{"compound": "monoclinic Cs2OTe2", "space_group": "#9", "system": "(010)-oriented surface", "method": "r2SCAN+rVV10", "VBM depth below vacuum [eV]": 4.08}
{"compound": "orthorhombic Zn3Pt3TiHf2", "space_group": "#63", "method": "r2SCAN", "B_0 [GPa]": 171}
{"compound": "Ga3P2Se", "space_group": "P-3m1", "method": "r2SCAN+rVV10", "shear elastic modulus [GPa]": 30, "modulus of elasticity in tension [GPa]": 76}
{"compound": "orthorhombic NbTaPo4Te2", "space_group": "#38", "method": "r2SCAN+rVV10", "shear elastic modulus [GPa]": 25, "modulus of elasticity in tension [GPa]": 62}